Task: estimate the ωB97M-V//ωB97X-D3(BJ) result for gaseous GeH2(AsH3) (name: (arsine)dihydridogermanium).
Answer: Ge 4p share of the extra electron's orbital in the rearranged anion 51 %, As 4p share of the extra electron's orbital in the rearranged anion 34 %, H 1s share of the extra electron's orbital in the rearranged anion 8 %, Ge 4s share of the extra electron's orbital in the rearranged anion 4 % and root-mean-square radius of the extra electron's orbital in the rearranged anion 2.7 Å

Q: What does ωB97M-V//ωB97X-D3(BJ) give for gaseous Ge(OAc)2 (name: bis(acetato)germanium)?
A: The Ge 4p share of the extra electron's orbital in the rearranged anion is 90 %, the O 2p share of the extra electron's orbital in the rearranged anion is 6 % and the root-mean-square radius of the extra electron's orbital in the rearranged anion is 2.0 Å.

Task: estimate the ωB97M-V//ωB97X-D3(BJ) result for gaseous Ge(dmamp)2 (name: bis(1-dimethylamino-2-methyl-2-propoxo)germanium) (remark: the ion is at best metastable).
Answer: Ge 4p share of the extra electron's orbital in the rearranged anion 86 %, O 2p share of the extra electron's orbital in the rearranged anion 8 % and root-mean-square radius of the extra electron's orbital in the rearranged anion 2.1 Å

Task: estimate the ωB97M-V//ωB97X-D3(BJ) result for gaseous Ge(allyl)2 (name: bis(allyl)germanium).
Answer: Ge 4p share of the extra electron's orbital in the rearranged anion 92 %, C 2p share of the extra electron's orbital in the rearranged anion 4 % and root-mean-square radius of the extra electron's orbital in the rearranged anion 2.1 Å